Simulation summary

collision theory for hard spheres 5 Å across run on the gas-phase insertion ScBr3 + GeH2 → Sc(GeH2Br)Br2 (remark: not checked against measurements; no saddle was found, and the real rate may be far lower; may be far slower at low pressure) finished: upper-bound log₁₀[k_∞(100 °C)/(cm³ molec⁻¹ s⁻¹)] = -9.5, upper-bound log₁₀[k_∞(200 °C)/(cm³ molec⁻¹ s⁻¹)] = -9.5, upper-bound log₁₀[k_∞(300 °C)/(cm³ molec⁻¹ s⁻¹)] = -9.4, upper-bound log₁₀[k_∞(400 °C)/(cm³ molec⁻¹ s⁻¹)] = -9.4
r2SCAN meta-GGA run on interstitial O near the interface of amorphous Al2O3 on amorphous InGa3Zn2O8, 2.2 Å into the amorphous InGa3Zn2O8 from interface 1, bonded to 1 Al + 1 In + 1 Zn at charge +2, bonded to 2 Al + 1 Ga + 1 Zn at charge -2 (remark: one site in one model; a metastable level in HSE06; the glass itself may hold the carrier; the defect moves or rebonds away from this site; not converged with the cell's size; its depth differs with its charge; the same calculation in HSE06 missed its lab check) finished: -1/-2 trap level above the valence band edge of amorphous InGa3Zn2O8 = 0.17 eV